First-principles data

According to HSE06 on r2SCAN geometries, an O atom (bonded to 2 In and 1 Ga; to 2 In and 2 Ga without the defect; 3.78 Å from the defect) at an O vacancy holding one H (charge -1; as H on metal; the missing O was bonded to 1 In, 2 Ga and 1 Zn; nearest metals Ga at 1.8 Å, Ga at 2.2 Å, In at 2.5 Å, Ga at 3.0 Å and Zn at 3.2 Å) in amorphous mixed oxide of indium, gallium and zinc in the atomic proportions 3:2:1 (remark: such values missed their lab check; a learned potential made the glass; it may ionize in a larger cell; metals trap two of the electrons, and in HSE06 such forms are almost never as stable as charge +1; includes a lasting rearrangement of the glass) has a C_Q (e²qQ/h) of ¹⁷O of 4.97 MHz.

According to PBEsol ΔSCF on r2SCAN geometries, Ga on Al's site next to Zr on Al's site in α-Al2O3 [R-3c] (charge -1, atom: O with 2 Al at 1.77 Å and 1 Zr at 2.05 Å, 2.1 Å from the defect) (remark: such values missed their lab check) has a change in oxygen 1s binding energy from its perfect-crystal value of -1.59 eV.

At the r²SCAN level, Cl diffusion along the Σ5 (210)[001] symmetric tilt grain boundary in fcc Au (remark: this method missed its lab check) shows an Arrhenius activation energy for diffusion along [001], including any point-defect formation term of 0.66 eV.

At the r2SCAN+rVV10 on rescaled rev-vdW-DF2 geometries level, atomic Cl on the Rh(111) surface (1.8 Cl atoms/nm², most stable site) (remark: the same calculation in rev-vdW-DF2 missed its lab check on pure metals; the slab may have a lower magnetic state) shows an energy of HCl(g) → adsorbed Cl + ½ H2(g), negative if exothermic of -1.48 eV.